Within DFT (r2SCAN), BaSr3N2H2 (Cm) is found to have a me* of 1.30 mₑ.
Within DFT (r2SCAN), CaIn2Si2O8 (P21/c) is found to have a G-modulus of 33.5 GPa, a Young's modulus of 88.3 GPa, a Poisson's ratio ν of 0.32, a ρ of 4.01 g/cm3, an inverse volume compressibility of 79.5 GPa and a universal anisotropy factor AU of 0.58.
Within DFT (r2SCAN), LaSc3Al8 (R3m) is found to have an unscreened intraband plasma energy of 3.18 eV, a minimum unscreened plasma energy over polarizations of 2.85 eV, an energy of the lowest plasmon mode of 14.35 eV, a LSPR quality factor −ε′/ε″ (λ = 633 nm) of 0.11, a solar absorptivity of the opaque material of 39 % and a T_lum (film thickness 10 nm) of 17 %.
Within DFT (r2SCAN), SmRhGe (Pnma) is found to have an interband part of Im ε(ω) at a photon energy of 3 eV of 12 and an interband part of Im ε(ω) at a photon energy of 5 eV of 9.2.
Within GW (G0W0 from r²SCAN), BaFeF4 (Cmc21) is found to have a calculated energy gap of 5.23 eV.
Within r²SCAN+rVV10, Hg2OI (C2/c) is found to have an average volume of mercury atoms by Bader partitioning of 24.1 Å3, an average volume of oxygen atoms by Bader partitioning of 12.1 Å3 and an average volume of iodine atoms by Bader partitioning of 40.4 Å3.
Na2ZnSi3O8 (P21) was studied in DFT (r2SCAN), where its energy offset between the first and second valence bands equals 0.04 eV.
Within DFT (r2SCAN), Ba3P3O10Cl (Pca21) is found to have a me* of 0.51 mₑ.
SrMg3Cu2 (P6/mmm) was studied in DFT (r2SCAN), where its ħω_p equals 4.82 eV, its root-mean-square Fermi velocity equals 6.63 ×10⁵ m/s, its λ × ρ0 equals 15.2 ×10⁻¹⁶ Ω m², its ħω_p,min equals 3.90 eV, its largest intraband plasma frequency equals 6.27 eV and its product of bulk resistivity and mean free path (ρ0λ) along the optimal axis equals 9.61 ×10⁻¹⁶ Ω m².
VCo2Rh (P4/mmm) was studied in DFT (r2SCAN), where its magnetization equals 0.44 T and its spin polarization P at the Fermi energy equals -89 %.
K2As2Se3S (P1) was studied in r²SCAN+rVV10 shifted to the HSE06 gap, where its calculated absorption onset energy minus bandgap equals 0.25 eV, its absorption threshold for vertical transitions at α = 10 μm⁻¹ equals 2.72 eV, its direct-transition absorption coefficient α(589 nm) equals 0.00 per μm and its theoretical maximum power conversion efficiency of a 0.5 μm thick solar cell from direct absorption equals 13.1 %.
Within DFT (r2SCAN), Ti2Ta2C3 (C2/m) is found to have a σ_abs/V for a small spherical nanoparticle in water at λ = 400–700 nm of 14 μm²/μm³ and a σ_abs/V for a small spherical nanoparticle in water at λ = 700–1350 nm of 5.2 μm²/μm³.